Simulation summary

strontium hafnate (SrHfO₃) in #63, gadolinium substituting for strontium (4-fold site), substituted fraction x = 1/8 by PET-OMat-S (machine-learned potential) → energy of substitution 0.1 eV
LaAu₇Zn₅ in #5, platinum substituting for gold (next to 9 Au, 1 La and 4 Zn), substituted fraction x = 1/14 by r²SCAN → energy of substitution -0.3 eV
TiAl₇ in #10, zirconium substituting for titanium, substituted fraction x = 1/4 by HSE → energy of substitution -0.1 eV
MgCd3Hg2Te6 in P1, Ga substituting for Hg (site 1 of 2), 1 in 4 by SevenNet-0 (machine-learned potential) → energy of substitution -0.3 eV
Ca₄LaY₃Te₈ in #166, sulfur substituting for tellurium (next to 3 Ca, 1 La and 2 Y), substituted fraction x = 1/16 by r²SCAN → energy of substitution -0.9 eV
ordered In₀.₅Al₀.₅P₀.₂₅As₀.₇₅ in #38, selenium substituting for arsenic (site 1 of 2), substituted fraction x = 1/12 by PET-OMat-S (machine-learned potential) → energy of substitution -0.3 eV
Sc₂Fe₃Ir in #166, nickel substituting for iron, substituted fraction x = 1/12 by HSE (remark: doubtful: it includes the strain energy of another functional's geometry) → energy of substitution -0.3 eV
K₅AuBi₂ in #166, cesium substituting for potassium (next to 6 Bi and 8 K), substituted fraction x = 1/20 by HSE → energy of substitution 0.0 eV